Computed values

A (001)-oriented surface of Sn₂RhLa in Cmcm (6.9-Å-thick slab) was studied in rev-vdW-DF2, where its computed Eg equals 0.00 eV.
Within HSE03, RhLaSr₂ in R3m is found to have a computed Eg of 0.00 eV.
beta-AgI in P6₃mc was studied in WC, where its computed Eg equals 1.22 eV. Measurements on it find a band gap of 2.8 eV (wurtzite, 300 K).
Within HISS, the (11-20) surface of HfTa3C2As2 in P3m1 (8.3 Å film) is found to have a computed Eg of 0.00 eV.
Within TM, a (110)-oriented surface of PtLaAs in I4₁md (4.5-Å-thick slab) is found to have a computed Eg of 0.00 eV.
Mg₆SeS₅ in Pm was studied in DSH, where its computed Eg equals 5.00 eV.
The (010) surface of Ba2AgIn2 in C2/m (10.4 Å film) was studied in hybrid DFT (HSE06), where its computed Eg equals 0.00 eV.
GaCuBe₂Se₄ in I4̄2m was studied in PBE0, where its computed Eg equals 3.48 eV.
A (112̄0) slab of ZnAg₂La (ca. 11 Å thick, in the ordered crystal's own setting, outermost Ag sites occupied by Cu) was studied in hybrid DFT (HSE06), where its computed Eg equals 0.00 eV.
The (010) surface of NiSn2 in Pnma (6.0 Å film) was studied in DFT (r2SCAN), where its computed Eg equals 0.00 eV.
The (100) surface of Hf2TiNbN4 in I-4m2 (8.8 Å film) was studied in hybrid DFT (HSE06), where its computed Eg equals 0.00 eV.
Within DFT-PBEsol, a (100) slab of IrCaP (ca. 8 Å thick, in the ordered crystal's own setting, outermost Ca sites occupied by La) is found to have a computed Eg of 0.00 eV.
The (100) surface of Ca2Ir2Al3 in C2/m (9.4 Å film) was studied in hybrid DFT (HSE06), where its computed Eg equals 0.00 eV.
A (001)-oriented surface of Zn₄Pd₄Ba₃ in I4̄3m (7.9-Å-thick slab) was studied in DFT (r2SCAN), where its computed Eg equals 0.00 eV.
Within HISS, a (110)-oriented surface of PdCoTiZr in P4mm (8.3-Å-thick slab) is found to have a computed Eg of 0.00 eV.
A (010)-oriented surface of Ni₂Co in C2/c (11.0-Å-thick slab) was studied in DFT-PBEsol, where its computed Eg equals 0.00 eV.
The (10-10) surface of Mo2CoNi2Si4 in P-3m1 (9.8 Å film) was studied in DFT (r2SCAN), where its computed Eg equals 0.00 eV.
Within hybrid DFT (HSE06), a (100)-oriented surface of IrFe₂ in C2/m (16.7-Å-thick slab) is found to have a computed Eg of 0.00 eV.
CdK₂GeSe₄ in I4̄ was studied in DFT-PBEsol, where its computed Eg equals 1.52 eV.
A (101̄0)-oriented surface of ZnPd₂CoSc₄ in R3̄m (4.0-Å-thick slab) was studied in DFT-PBEsol, where its computed Eg equals 0.00 eV.
Within DFT-PBEsol, a (100)-oriented surface of NbAgRb₂Se₄ in Fddd (6.0-Å-thick slab) is found to have a computed Eg of 0.21 eV.
A two-dimensional structure of HfSTe in P2/m (N = 2 layers) was studied in HSE06+D3(BJ), where its computed Eg equals 0.00 eV.
MgBeSn2As4 in I-4 was studied in hybrid DFT (HSE06), where its computed Eg equals 1.27 eV.
A (010)-oriented surface of PdScP in Pnma (7.6-Å-thick slab) was studied in HISS, where its computed Eg equals 0.79 eV.
Within hybrid DFT (HSE06), Pt₅MnAs in P4/mmm is found to have a computed Eg of 0.00 eV.
A (110)-oriented surface of RhTi₂ in I4/mmm (8.6-Å-thick slab) was studied in DFT-PBEsol, where its computed Eg equals 0.00 eV. Experiment gives bulk RhTi2 (phase not stated) a band gap of 0 eV (a metal, no gap).
Within PBEsol+SOC, a (110)-oriented surface of B1 NpTe (6.5-Å-thick slab) is found to have a computed Eg of 0.00 eV.
A (001) slab of Pt₂Rh (around 12 Å in thickness) was studied in DFT (r2SCAN), where its computed Eg equals 0.00 eV.
A (010)-oriented surface of Al₂ZnAu₂ in Pmmn (6.5-Å-thick slab) was studied in DFT (r2SCAN), where its computed Eg equals 0.00 eV.
A (001)-oriented surface of SnO₂ in Fd3̄m (6.7-Å-thick slab) was studied in HSE06@PBE, where its computed Eg equals 2.69 eV. In experiments on bulk SnO2 (rutile, P42/mnm), the band gap is 3.5 eV.
NbMoSi in P-62m was studied in hybrid DFT (HSE06), where its computed Eg equals 0.00 eV.
Within hybrid DFT (HSE06), a (100)-oriented surface of GaIn₅Y₆ in Cmmm (7.8-Å-thick slab) is found to have a computed Eg of 0.00 eV.